Relaxed structures from a DFT study of Al on Si's site near the interface of SiO2 on the polar faces of 4H-SiC

They can include metastable forms and reference structures, such as a clean host or a free molecule. Learned potentials proposed many of the starting structures, and made any amorphous part.

A periodic cell (AlC182H16O126Si239, net moment 1 μB), relaxed in HSE06:
564
Lattice="10.6704 11.089 0 -11.524 11.089 0 -0.8096 0.6209 25.9901" pbc="T T T"
C 4.057 4.633 0.512
C 3.63 15.723 0.513
C 3.165 7.624 0.637
C 2.738 18.713 0.638
C 0.967 5.3 0.733
C -4.945 6.863 0.713
C 6.152 6.862 0.712
C -2.827 9.031 0.712
C 8.27 9.031 0.712
C -3.562 12.135 0.742
C 7.535 12.135 0.743
C -6.591 12.721 0.658
C 4.506 12.722 0.658
C 0.54 16.389 0.733
C 1.884 2.38 0.772
C -1.085 3.052 0.802
C -1.915 6.067 0.815
C 0.18 8.29 0.815
C -5.794 9.817 0.791
C 5.303 9.817 0.791
C -8.782 10.56 0.772
C 2.316 10.561 0.771
C -0.675 11.203 0.779
C 10.422 11.202 0.779
C 1.458 13.47 0.772
C -1.511 14.14 0.802
C -4.494 14.978 0.789
C 6.603 14.979 0.79
C -2.342 17.156 0.815
C -0.247 19.378 0.816
Si 2.749 5.851 1.179
Si -7.899 13.986 1.242
Si 3.199 13.987 1.243
Si 2.322 16.941 1.18
Si -6.224 8.086 1.341
Si 4.873 8.086 1.34
Si -4.066 10.326 1.281
Si 7.031 10.327 1.281
Si -5.791 16.218 1.301
Si 5.306 16.218 1.302
Si 0.605 3.579 1.396
Si -2.362 4.32 1.401
Si -0.228 6.584 1.445
Si -3.246 7.321 1.357
Si 1.893 8.819 1.353
Si -1.118 9.5 1.386
Si -7.065 11.043 1.371
Si 4.032 11.043 1.371
Si -10.067 11.75 1.392
Si 1.031 11.751 1.391
Si -4.929 13.264 1.361
Si 6.168 13.265 1.361
Si 0.178 14.668 1.397
Si -2.789 15.408 1.4
Si -0.655 17.673 1.445
Si -3.674 18.41 1.357
Si 1.465 19.907 1.354
Si -1.546 20.589 1.386
Si -1.893 12.454 1.509
Si 9.204 12.454 1.509
C 2.749 5.842 3.129
C 2.322 16.931 3.131
C -3.224 7.319 3.239
C -6.222 8.072 3.223
C 4.875 8.072 3.221
C 1.903 8.805 3.239
C -4.065 10.312 3.198
C 7.032 10.313 3.197
C -7.064 11.035 3.248
C 4.033 11.036 3.248
C -4.932 13.239 3.244
C 6.165 13.24 3.245
C -7.905 13.985 3.167
C 3.192 13.987 3.168
C -5.799 16.199 3.2
C 5.298 16.2 3.202
C -3.651 18.408 3.238
C 1.476 19.894 3.24
C 0.617 3.608 3.271
C -2.364 4.357 3.271
C -0.223 6.571 3.296
C -1.1 9.521 3.266
C -10.058 11.756 3.269
C 1.04 11.757 3.268
C -1.924 12.476 3.342
C 9.173 12.477 3.341
C 0.191 14.697 3.272
C -2.791 15.445 3.27
C -0.65 17.66 3.297
C -1.527 20.61 3.266
Si 2.34 4.124 3.824
Si 4.446 6.341 3.826
Si -4.508 8.571 3.839
Si 6.588 8.572 3.838
Si -6.217 14.474 3.845
Si 4.88 14.476 3.848
Si 1.913 15.215 3.826
Si 4.019 17.43 3.827
Si 0.208 1.895 3.927
Si -0.654 4.844 3.897
Si -3.662 5.595 3.858
Si 1.496 7.072 3.854
Si -1.518 7.804 3.892
Si -7.493 9.306 3.87
Si 3.605 9.307 3.869
Si 0.616 10.027 3.883
Si -2.374 10.75 3.904
Si 8.723 10.75 3.903
Si -5.355 11.517 3.866
Si 5.742 11.518 3.866
Si -8.341 12.267 3.861
Si 2.756 12.269 3.861
Si -0.218 12.984 3.927
Si -3.228 13.722 3.895
Si 7.869 13.722 3.896
Si -1.082 15.932 3.897
Si -4.089 16.683 3.857
Si 1.068 18.16 3.856
Si -1.945 18.893 3.891
Si 0.189 21.114 3.885
C 2.342 4.122 5.732
C -3.657 5.596 5.748
C 4.452 6.343 5.727
C 1.493 7.073 5.747
C -4.51 8.565 5.737
C 6.587 8.566 5.736
C -6.214 14.466 5.742
C 4.884 14.47 5.747
C 1.915 15.215 5.736
C -4.085 16.684 5.746
C 4.024 17.432 5.73
C 1.065 18.162 5.749
C 0.199 1.896 5.798
C -0.656 4.849 5.773
C -1.514 7.807 5.773
C -7.492 9.303 5.762
C 3.606 9.305 5.761
C 0.619 10.031 5.774
C -2.376 10.754 5.782
C 8.722 10.754 5.78
C -5.357 11.504 5.756
C 5.741 11.507 5.755
C -8.342 12.26 5.761
C 2.754 12.264 5.76
C -0.228 12.987 5.799
C -3.23 13.72 5.774
C 7.868 13.721 5.774
C -1.084 15.938 5.774
C -1.941 18.896 5.771
C 0.192 21.117 5.777
Si 0.64 3.627 6.38
Si -2.371 4.361 6.373
Si 2.762 5.84 6.378
Si -0.215 6.578 6.37
Si -3.234 7.327 6.362
Si -6.215 8.066 6.371
Si 4.883 8.067 6.377
Si 1.907 8.799 6.386
Si -1.087 9.531 6.399
Si -4.084 10.276 6.396
Si 7.013 10.277 6.397
Si -7.062 11.024 6.391
Si 4.034 11.028 6.39
Si -10.044 11.756 6.405
Si 1.054 11.758 6.404
Si -1.947 12.484 6.387
Si 9.15 12.483 6.387
Si -4.941 13.224 6.377
Si 6.156 13.226 6.38
Si -7.913 13.979 6.386
Si 3.184 13.982 6.388
Si 0.212 14.718 6.382
Si -2.8 15.45 6.374
Si -5.798 16.196 6.357
Si 5.3 16.2 6.361
Si 2.334 16.933 6.383
Si -0.646 17.667 6.371
Si -3.663 18.417 6.36
Si 1.478 19.886 6.39
Si -1.517 20.619 6.401
C -2.366 4.359 8.25
C -0.21 6.583 8.245
C -3.236 7.334 8.236
C -5.801 16.193 8.233
C 5.298 16.203 8.242
C -0.64 17.672 8.246
C -3.661 18.424 8.23
C 0.645 3.627 8.256
C 2.759 5.835 8.268
C -6.212 8.065 8.265
C 4.887 8.067 8.271
C -9.192 8.797 8.279
C 1.905 8.803 8.27
C -1.086 9.537 8.282
C -4.084 10.279 8.286
C 7.016 10.283 8.281
C -7.064 11.019 8.286
C 4.031 11.028 8.279
C -10.046 11.758 8.292
C 1.052 11.762 8.292
C -1.948 12.481 8.258
C 9.15 12.48 8.257
C -4.945 13.211 8.258
C 6.153 13.217 8.261
C -7.911 13.971 8.284
C 3.185 13.979 8.284
C 0.217 14.719 8.259
C -2.796 15.447 8.251
C 2.331 16.933 8.279
C -1.515 20.624 8.283
Si -1.057 3.105 8.848
Si -1.934 6.116 8.823
Si -1.485 14.195 8.85
Si -4.536 14.942 8.836
Si 6.564 14.948 8.835
Si -2.365 17.205 8.826
Si 1.053 5.343 8.91
Si -4.933 6.832 8.887
Si -7.91 7.567 8.916
Si 3.176 7.558 8.916
Si 0.2 8.301 8.901
Si -2.801 9.046 8.902
Si -5.789 9.783 8.922
Si 5.307 9.797 8.934
Si -8.767 10.522 8.916
Si 2.334 10.524 8.915
Si -11.764 11.266 8.909
Si -0.663 11.268 8.908
Si -3.65 12.005 8.916
Si 7.446 12.008 8.92
Si -6.642 12.738 8.94
Si 4.453 12.744 8.944
Si -9.615 13.488 8.924
Si 1.483 13.493 8.925
Si -7.49 15.694 8.915
Si 3.606 15.7 8.917
Si 0.625 16.436 8.912
Si -5.358 17.905 8.894
Si -0.231 19.39 8.902
Si -3.234 20.135 8.905
C -1.041 3.095 10.706
C -1.932 6.124 10.669
C -1.469 14.182 10.709
C -4.538 14.915 10.684
C 6.558 14.944 10.683
C -2.352 17.209 10.671
C -5.305 17.852 10.75
C 1.045 5.331 10.816
C -4.929 6.834 10.782
C 3.106 7.537 10.78
C -7.904 7.572 10.819
C 0.188 8.299 10.788
C -2.801 9.045 10.794
C -5.787 9.784 10.824
C 5.324 9.869 10.796
C -8.769 10.524 10.802
C 2.331 10.53 10.801
C -11.764 11.276 10.798
C -0.666 11.278 10.797
C -3.642 12.006 10.823
C 7.462 12.025 10.827
C -9.615 13.496 10.828
C 1.482 13.504 10.828
C -7.484 15.692 10.819
C 3.611 15.708 10.821
C 0.628 16.433 10.818
C -0.233 19.386 10.789
C -3.233 20.136 10.797
C -6.644 12.735 10.867
C 4.447 12.763 10.869
Si -2.36 4.357 11.089
Si -2.794 15.445 11.09
Si -5.324 5.098 11.387
Si -0.251 6.563 11.398
Si -3.212 7.301 11.387
Si -9.2 8.802 11.418
Si 1.905 8.806 11.424
Si -1.084 9.55 11.396
Si -4.076 10.28 11.441
Si 7.014 10.293 11.442
Si -10.051 11.764 11.408
Si 1.05 11.77 11.408
Si -5.74 16.177 11.39
Si -0.681 17.653 11.399
Si -3.645 18.389 11.393
Si -1.513 20.634 11.395
Si -1.505 1.431 11.456
Si 0.606 3.617 11.459
Si 2.767 5.843 11.455
Si -6.195 8.063 11.464
Al 4.917 8.077 11.502
Si -7.075 10.998 11.481
Si 4.036 11.014 11.479
Si -1.936 12.517 11.455
Si -4.916 13.245 11.451
Si 6.18 13.26 11.45
Si -7.92 13.989 11.501
Si 3.174 14.004 11.502
Si 0.177 14.714 11.458
Si 2.339 16.939 11.454
C -2.355 4.34 12.811
C -2.785 15.428 12.813
C -5.278 5.084 13.265
C -0.282 6.533 13.295
C -3.194 7.27 13.279
C -9.22 8.797 13.29
C 1.884 8.798 13.297
C -1.08 9.559 13.261
C -4.077 10.28 13.327
C 7.021 10.282 13.335
C -10.047 11.767 13.263
C 1.051 11.769 13.263
C -5.706 16.17 13.274
C -0.712 17.621 13.295
C -3.626 18.36 13.291
C -1.508 20.648 13.26
C -1.512 1.455 13.428
C 0.566 3.626 13.408
C 2.789 5.859 13.357
C -6.177 8.056 13.403
C -7.077 10.979 13.403
C 4.02 10.986 13.406
C -1.94 12.542 13.427
C -4.901 13.264 13.379
C 6.196 13.272 13.379
C 0.137 14.716 13.407
C 2.357 16.951 13.356
C 4.922 8.061 13.53
C -7.941 14.009 13.459
C 3.155 14.017 13.461
Si -0.901 4.794 13.841
Si -3.457 5.438 13.787
Si -1.498 7.815 13.842
Si -1.331 15.882 13.842
Si -3.887 16.527 13.792
Si -1.928 18.905 13.846
Si -2.74 2.884 13.87
Si -6.542 6.299 13.919
Si 4.561 6.309 13.949
Si 1.428 7.073 13.893
Si -10.48 10.047 13.881
Si 0.621 10.047 13.882
Si -2.367 10.776 13.927
Si 8.73 10.778 13.93
Si -3.168 13.971 13.871
Si 0.994 18.162 13.893
Si 0.226 1.875 13.993
Si 2.25 4.201 14.041
Si -4.432 8.527 13.958
Si 6.655 8.53 13.996
Si -7.543 9.215 14.033
Si -5.354 11.519 13.968
Si 5.743 11.522 13.966
Si -8.363 12.237 13.961
Si 2.737 12.239 13.961
Si -0.201 12.964 13.993
Si -6.173 14.502 13.96
Si 4.923 14.507 13.958
Si 1.819 15.289 14.04
Si 3.563 9.216 14.069
C -2.375 4.409 15.128
C -2.802 15.493 15.129
H 1.265 7.136 15.341
H 0.835 18.233 15.34
O -6.305 6.163 15.547
O -1.557 7.945 15.471
O -10.425 10.213 15.525
O 0.656 10.22 15.525
O -1.956 19.041 15.476
O 4.773 6.112 15.575
O -4.103 8.561 15.587
O 7.03 8.571 15.618
O -7.774 8.937 15.648
O -2.363 10.513 15.556
O 8.762 10.522 15.561
O -5.462 11.533 15.585
O 5.637 11.547 15.582
O -8.572 12.115 15.59
O 2.521 12.123 15.589
O -6.011 14.685 15.594
O 5.087 14.723 15.587
O 0.429 1.657 15.652
O 1.993 4.482 15.657
O 3.265 8.979 15.688
O 0 12.75 15.652
O 1.559 15.578 15.655
Si -2.608 9.003 16.121
Si -3.001 20.102 16.134
H -2.393 4.45 16.212
Si -9.996 11.631 16.217
Si 1.1 11.633 16.217
H -2.817 15.531 16.214
Si -6.349 15.959 16.532
Si 4.754 16.004 16.515
H -0.704 1.769 17.086
Si 2.399 5.125 17.097
O 2.447 6.739 17.098
Si -8.026 8.246 17.109
Si 3.052 8.248 17.13
Si -5.312 11.846 17.148
Si 5.789 11.85 17.145
H -1.129 12.858 17.085
Si 1.968 16.225 17.091
O 2.012 17.839 17.086
O -4.076 12.864 17.328
O 7.02 12.874 17.328
O -7.657 15.621 17.417
O 3.447 15.66 17.397
O -4.834 5.278 17.652
O -2.346 8.947 17.688
O -6.64 12.57 17.744
O 4.456 12.565 17.742
O -5.263 16.327 17.663
O -2.735 20.043 17.701
O -6.57 8.19 17.792
O 4.517 8.203 17.8
O -9.878 11.489 17.817
O 1.228 11.482 17.815
O -1.082 1.556 17.948
O -5.049 10.415 17.871
O 6.06 10.42 17.863
O -1.508 12.64 17.945
O -9.024 9.095 18.06
O 2.047 9.069 18.099
O 1.498 4.582 18.326
O 1.076 15.681 18.325
Si -2.918 13.247 18.387
Si 8.178 13.254 18.387
O -2.387 3.787 18.512
O -2.812 14.868 18.516
Si -5.53 9.072 18.641
Si 5.571 9.08 18.634
O -2.154 6.486 18.715
O -2.584 17.57 18.709
Si -2.712 7.994 18.934
Si -9.627 10.315 18.936
Si 1.469 10.319 18.946
Si -3.132 19.082 18.932
O -4.323 8.079 19.038
O -4.743 19.172 19.018
Si 4.118 13.313 19.142
Si -5.229 5.044 19.247
Si -6.985 13.306 19.151
O -8.548 13.684 19.289
O 2.556 13.698 19.276
Si -5.657 16.119 19.26
O 5.041 14.584 19.421
Si -2.41 5.079 19.488
O -6.063 14.573 19.453
Si -2.837 16.165 19.487
Si 1.452 14.804 19.649
Si 1.875 3.708 19.652
H -6.276 5.947 19.715
O 0.058 10.047 19.673
H -6.699 17.032 19.719
O -0.365 21.104 19.656
O -3.348 12.546 19.781
O 7.748 12.557 19.782
O -6.245 9.544 19.995
O 4.871 9.563 19.993
O -3.887 5.235 20.13
O -4.31 16.318 20.136
O 0.518 3.01 20.191
O -8.594 10.651 20.159
O 2.512 10.66 20.159
O 0.097 14.103 20.187
O -2.055 8.605 20.261
O -6.571 12.239 20.279
O 4.529 12.257 20.283
O -2.485 19.681 20.271
O -1.744 15.947 20.648
O -1.323 4.854 20.654
Si -7.047 10.757 20.671
Si 4.059 10.769 20.668
Si -1.014 9.697 20.825
Si -1.438 20.777 20.817
O 2.428 4.657 20.874
O 2.005 15.75 20.873
Si -0.521 3.601 21.296
O -1.861 10.978 21.33
O 9.245 10.979 21.31
Si -2.855 12.258 21.284
Si 8.246 12.255 21.281
Si -0.945 14.692 21.291
O -1.558 2.461 21.742
O -1.986 13.555 21.735
O 1.054 6.698 21.766
O 0.628 17.788 21.766
O -0.245 9.011 22.075
O -0.669 20.103 22.074
Si 1.653 5.245 22.175
O -6.582 10.679 22.222
O 4.517 10.687 22.221
O -4.182 12.035 22.207
O 6.922 12.027 22.207
Si 1.228 16.336 22.175
O 0.411 4.219 22.489
O -0.014 15.308 22.486
Si 0.194 7.633 22.767
Si -0.231 18.724 22.766
Si -5.477 11.529 23.065
Si 5.624 11.531 23.065
O -1.124 6.789 23.225
O -1.549 17.879 23.225
O 2.535 5.494 23.51
O 2.107 16.585 23.511
O -6.304 12.656 23.844
O 4.799 12.661 23.844
O -2.267 4.462 24.128
O 1.145 7.919 24.051
O -2.693 15.551 24.128
O 0.719 19.01 24.051
O -7.405 14.789 24.243
O 3.69 14.79 24.243
O -1.34 2.034 24.341
O -6.025 5.996 24.327
O -7.166 8.187 24.288
O -4.425 8.249 24.304
O 3.931 8.186 24.286
O -4.931 10.654 24.296
O 6.165 10.655 24.298
O -1.769 13.122 24.338
O -6.451 17.085 24.326
O -4.852 19.339 24.303
O -8.719 10.118 24.352
O 2.377 10.117 24.351
O -2.387 10.379 24.36
O -11.1 11.251 24.354
O -0.002 11.253 24.353
O -8.9 12.673 24.385
O 2.202 12.671 24.383
O -2.815 21.469 24.359
Si -1.506 5.876 24.493
Si -1.932 16.966 24.493
Si -7.846 16.263 24.615
Si 3.25 16.264 24.616
Si -5.783 7.517 24.837
Si 5.314 7.517 24.836
Si -8.661 8.565 24.779
Si 2.436 8.563 24.778
Si -3.786 9.677 24.848
Si 7.311 9.677 24.848
Si -7.446 13.293 24.763
Si 3.654 13.293 24.763
Si -9.601 11.324 24.921
Si 1.498 11.324 24.92
Si -1.467 11.631 24.907
Si 9.63 11.631 24.908
Si -2.301 3.123 25.07
Si -2.728 14.212 25.069
O -0.1 5.665 25.313
O -0.526 16.755 25.313
O -2.543 6.764 25.374
O -4.077 13.233 25.358
O 7.02 13.233 25.359
O -2.969 17.854 25.374
H 0.992 3.008 25.668
H -0.649 8.865 25.711
H -6.633 10.448 25.689
H 4.463 10.449 25.689
H 0.566 14.1 25.669
H -5.274 15.586 25.685
H 5.824 15.588 25.686
H -1.075 19.954 25.711
